Computed values

- a-GaZnO (Ga:Zn = 1:2), Zn atom (bonded to 4 O at 1.91 to 2.08 Å), defect-free, melt-quenched sample 5: DFT-r2SCAN (remark: such values missed their lab check; a learned potential made the glass) ⁶⁷Zn quadrupole coupling constant (C_Q) 21.4 MHz, asymmetry parameter η of the electric field gradient tensor 0.39
- a-GaZnO (Ga:Zn = 1:1), Zn atom (bonded to 3 O and 1 H; to 4 O without the defect; 1.73 Å from the defect) at an O vacancy holding one H (charge -1; as H on metal; the missing O was bonded to 2 Ga and 1 Zn; nearest metals Ga at 1.2 Å, Ga at 1.7 Å, Zn at 2.7 Å, Ga at 3.5 Å and Zn at 3.6 Å): HSE06 on r2SCAN geometries (remark: such values missed their lab check; a learned potential made the glass; metals trap two of the electrons) ⁶⁷Zn quadrupole coupling constant (C_Q) 20.3 MHz
- a-InZnO (In:Zn = 1:2), Zn atom (bonded to 5 O; to 4 O without the defect; 3.01 Å from the defect) at an O vacancy (charge +2; the missing O was bonded to 2 In and 2 Zn; nearest metals Zn at 1.9 Å, In at 1.9 Å, Zn at 2.0 Å, In at 2.5 Å and Zn at 3.0 Å): HSE06 on r2SCAN geometries (remark: such values missed their lab check; a learned potential made the glass) ⁶⁷Zn quadrupole coupling constant (C_Q) 16.7 MHz
- amorphous InGaZnO_x (In/Ga/Zn molar ratio 2/1/3), Zn atom (bonded to 5 O at 1.95 to 2.43 Å), defect-free, melt-quenched sample 7: HSE06 on r2SCAN geometries (remark: such values missed their lab check; a learned potential made the glass) ⁶⁷Zn quadrupole coupling constant (C_Q) -31.0 MHz
- a-InZnO (In:Zn = 1:5), Zn atom (bonded to 4 O; 2.54 Å from the defect) at interstitial H (charge +1; as a hydroxyl; nearest metals Zn at 2.4 Å, Zn at 2.5 Å, Zn at 2.5 Å, Zn at 2.6 Å and In at 2.7 Å): DFT-r2SCAN (remark: such values missed their lab check; a learned potential made the glass) ⁶⁷Zn quadrupole coupling constant (C_Q) 14.7 MHz, asymmetry parameter η of the electric field gradient tensor 0.79
- a-GaZnO (Ga:Zn = 1:5), Zn atom (bonded to 4 O; 3.36 Å from the defect) at an O vacancy (charge 0; the missing O was bonded to 4 Zn; nearest metals Zn at 1.5 Å, Zn at 1.5 Å, Zn at 1.9 Å, Zn at 2.4 Å and Zn at 3.4 Å): LAK on r2SCAN geometries (remark: such values missed their lab check; a learned potential made the glass) ⁶⁷Zn quadrupole coupling constant (C_Q) -16.0 MHz
- amorphous In-Ga-Zn oxide (In:Ga:Zn = 1:3:6), Zn atom (bonded to 4 O at 1.87 to 2.32 Å), defect-free, quenched sample 8: DFT-r2SCAN (remark: such values missed their lab check; a learned potential made the glass) ⁶⁷Zn quadrupole coupling constant (C_Q) -35.3 MHz, asymmetry parameter η of the electric field gradient tensor 0.76
- amorphous InGaZnO_x (In/Ga/Zn molar ratio 1/1/4), Zn atom (bonded to 4 O; 3.88 Å from the defect) at interstitial H (charge +1; as a hydroxyl; nearest metals Zn at 2.4 Å, Ga at 2.4 Å, Zn at 2.6 Å, In at 2.7 Å and Ga at 2.8 Å): HSE06 on r2SCAN geometries (remark: such values missed their lab check; a learned potential made the glass; includes a lasting rearrangement of the glass) ⁶⁷Zn quadrupole coupling constant (C_Q) -17.8 MHz
- amorphous In-Ga-Zn oxide (In:Ga:Zn = 2:1:1), Zn atom (bonded to 4 O; 2.65 Å from the defect) at an O vacancy with one H 3.1 Å away (charge -1; as H on metal; the missing O was bonded to 1 Ga and 2 Zn; the metals nearest to the vacant site are Zn at 1.6 Å, Ga at 1.6 Å, Zn at 2.2 Å, Zn at 2.6 Å and In at 3.3 Å): HSE06 on r2SCAN geometries (remark: such values missed their lab check; a learned potential made the glass; the structure isn't a minimum in HSE06; it may ionize in a larger cell; metals trap two of the electrons, and in HSE06 such forms are almost never as stable as charge +1) ⁶⁷Zn quadrupole coupling constant (C_Q) 40.4 MHz
- a-GaZnO (Ga:Zn = 2:1), Zn atom (bonded to 5 O; to 6 O without the defect; 3.70 Å from the defect) at interstitial H (charge -1; as a hydroxyl; nearest metals Ga at 2.4 Å, Zn at 2.5 Å, Zn at 2.6 Å, Zn at 2.6 Å and Ga at 2.7 Å): LAK on r2SCAN geometries (remark: such values missed their lab check; a learned potential made the glass; metals trap two of the electrons; includes a lasting rearrangement of the glass) ⁶⁷Zn quadrupole coupling constant (C_Q) 24.4 MHz
- a-InZnO (In:Zn = 2:1), Zn atom (bonded to 4 O; to 5 O without the defect; 3.14 Å from the defect) at an O vacancy holding two H (charge 0; as two H on metals; the missing O was bonded to 2 In and 2 Zn; nearest metals Zn at 2.1 Å, In at 2.3 Å, In at 2.5 Å, In at 3.0 Å and Zn at 3.3 Å): DFT-r2SCAN (remark: such values missed their lab check; a learned potential made the glass; includes a lasting rearrangement of the glass) ⁶⁷Zn quadrupole coupling constant (C_Q) 21.2 MHz, asymmetry parameter η of the electric field gradient tensor 0.59
- amorphous InGaZnO_x (In/Ga/Zn molar ratio 2/1/2), Zn atom (bonded to 5 O at 1.96 to 2.20 Å), defect-free, melt-quenched sample 7: HSE06 on r2SCAN geometries (remark: such values missed their lab check; a learned potential made the glass) ⁶⁷Zn quadrupole coupling constant (C_Q) 10.9 MHz
- amorphous In-Zn oxide (In:Zn = 1:1), Zn atom (bonded to 3 O; to 4 O without the defect; 1.60 Å from the defect) at an O vacancy with one H 3.4 Å away (charge -1; as H on metal; the missing O was bonded to 3 In and 1 Zn; the metals nearest to the vacant site are Zn at 1.6 Å, In at 1.9 Å, In at 1.9 Å, In at 2.8 Å and In at 3.4 Å): DFT-r2SCAN (remark: such values missed their lab check; a learned potential made the glass; it may ionize in a larger cell; metals trap two of the electrons, and in HSE06 such forms are almost never as stable as charge +1) ⁶⁷Zn quadrupole coupling constant (C_Q) 17.5 MHz, asymmetry parameter η of the electric field gradient tensor 0.89
- amorphous InGaZnO_x (In/Ga/Zn molar ratio 1/2/1), Zn atom (neighbours O at 1.97, 1.97, 2.03 and 2.07 Å; nearest metal Ga at 2.78 Å; 2.9 Å from the defect) at interstitial H (charge +1; as a hydroxyl; nearest metals Ga at 2.5 Å, Ga at 2.5 Å, Zn at 2.9 Å, In at 3.0 Å and In at 3.9 Å): HSE06 on r2SCAN geometries (remark: such values missed their lab check; a learned potential made the glass) ⁶⁷Zn quadrupole coupling constant (C_Q) -21.2 MHz, asymmetry parameter η of the electric field gradient tensor 0.79
- amorphous InGaZnO_x (In/Ga/Zn molar ratio 3/2/1), Zn atom (bonded to 5 O at 1.92 to 2.46 Å), defect-free, melt-quenched sample 4: DFT-r2SCAN (remark: such values missed their lab check; a learned potential made the glass) ⁶⁷Zn quadrupole coupling constant (C_Q) -27.3 MHz, asymmetry parameter η of the electric field gradient tensor 0.78
- a-InZnO (In:Zn = 1:3), Zn atom (bonded to 4 O; 3.63 Å from the defect) at interstitial H (charge +1; as a hydroxyl; nearest metals Zn at 2.4 Å, Zn at 2.5 Å, In at 2.6 Å, In at 2.9 Å and Zn at 2.9 Å): LAK on r2SCAN geometries (remark: such values missed their lab check; a learned potential made the glass; includes a lasting rearrangement of the glass) ⁶⁷Zn quadrupole coupling constant (C_Q) 17.6 MHz
- amorphous InGaZnO_x (In/Ga/Zn molar ratio 5/1/6), Zn atom (bonded to 4 O and 1 H; to 4 O without the defect; 2.23 Å from the defect) at interstitial H (charge -1; as H on metal; nearest metals Zn at 1.7 Å, In at 1.9 Å, Zn at 2.2 Å, Zn at 3.3 Å and In at 3.5 Å): HSE06 on r2SCAN geometries (remark: such values missed their lab check; a learned potential made the glass; usually not the lowest form at this charge) ⁶⁷Zn quadrupole coupling constant (C_Q) 29.7 MHz
- amorphous InGaZnO_x (In/Ga/Zn molar ratio 1/3/2), Zn atom (with a share of the trapped electrons; neighbours O at 1.94 and 1.98 Å; nearest metal Ga at 2.43 Å; 1.22 Å from the defect) at an O vacancy with one H 3.9 Å away (charge -1; as H on metal; the missing O was bonded to 2 Ga and 1 Zn; the metals nearest to the vacant site are Zn at 1.2 Å, Ga at 1.8 Å, Ga at 2.2 Å, Zn at 3.1 Å and Zn at 3.6 Å): DFT-r2SCAN (remark: such values missed their lab check; a learned potential made the glass; metals trap two of the electrons, and in HSE06 such forms are almost never as stable as charge +1; includes a lasting rearrangement of the glass) ⁶⁷Zn quadrupole coupling constant (C_Q) 44.9 MHz, asymmetry parameter η of the electric field gradient tensor 0.24
- amorphous InGaZnO_x (In/Ga/Zn molar ratio 1/1/2), Zn atom (neighbours O at 1.94, 1.97 and 2.06 Å; H at 1.85 Å; nearest metal In at 2.97 Å; 1.85 Å from the defect) at an O vacancy holding one H (charge -1; as H on metal; the missing O was bonded to 2 In and 2 Zn; nearest metals Zn at 1.7 Å, Zn at 2.0 Å, In at 2.1 Å, In at 2.1 Å and In at 3.1 Å): LAK on r2SCAN geometries (remark: such values missed their lab check; a learned potential made the glass; it may ionize in a larger cell; metals trap two of the electrons, and in HSE06 such forms are almost never as stable as charge +1) ⁶⁷Zn quadrupole coupling constant (C_Q) -26.8 MHz, asymmetry parameter η of the electric field gradient tensor 0.67
- amorphous InGaZnO_x (In/Ga/Zn molar ratio 5/1/3), Zn atom (bonded to 5 O; 2.50 Å from the defect) at interstitial H (charge -1; as a hydroxyl; nearest metals In at 2.5 Å, In at 2.5 Å, Zn at 2.5 Å, In at 2.6 Å and In at 2.7 Å): LAK on r2SCAN geometries (remark: such values missed their lab check; a learned potential made the glass; it may ionize in a larger cell; metals trap two of the electrons, and in HSE06 such forms are almost never as stable as charge +1; includes a lasting rearrangement of the glass) ⁶⁷Zn quadrupole coupling constant (C_Q) -25.6 MHz
- amorphous In-Ga-Zn oxide (In:Ga:Zn = 3:1:1), Zn atom (bonded to 4 O; 2.35 Å from the defect) at an O vacancy (charge 0; the missing O was bonded to 2 In and 2 Zn; nearest metals In at 1.6 Å, In at 1.8 Å, Zn at 2.3 Å, Zn at 2.5 Å and Zn at 3.2 Å): LAK on r2SCAN geometries (remark: such values missed their lab check; a learned potential made the glass; includes a lasting rearrangement of the glass; the sign means little, as η is near 1) ⁶⁷Zn quadrupole coupling constant (C_Q) 23.7 MHz
- low-density a-InGaZnO4 model with ρ = 5.53 g·cm⁻³, Zn atom (neighbours O at 1.87 and 1.98 Å; H at 1.59 Å; nearest metal Zn at 2.64 Å; 1.59 Å from the defect) at an O vacancy holding one H (charge -1; as H on metal; the missing O was bonded to 1 Ga and 2 Zn; nearest metals Zn at 1.2 Å, Zn at 1.8 Å, Ga at 1.9 Å, Zn at 3.3 Å and Ga at 3.8 Å): HSE06 on r2SCAN geometries (remark: such values missed their lab check; a learned potential made the glass; it may ionize in a larger cell; metals trap two of the electrons, and in HSE06 such forms are almost never as stable as charge +1) ⁶⁷Zn quadrupole coupling constant (C_Q) 47.2 MHz, asymmetry parameter η of the electric field gradient tensor 0.74
- amorphous InGaZnO_x (In/Ga/Zn molar ratio 2/3/1), Zn atom (neighbours O at 1.94, 1.99, 2.02 and 2.08 Å; nearest metal Ga at 3.08 Å; 3.8 Å from the defect) at an O vacancy (charge +2; the missing O was bonded to 1 In, 2 Ga and 1 Zn; nearest metals In at 2.0 Å, Ga at 2.0 Å, Zn at 2.2 Å, Ga at 2.4 Å and Ga at 3.4 Å): LAK on r2SCAN geometries (remark: such values missed their lab check; a learned potential made the glass; includes a lasting rearrangement of the glass) ⁶⁷Zn quadrupole coupling constant (C_Q) 22.5 MHz, asymmetry parameter η of the electric field gradient tensor 0.60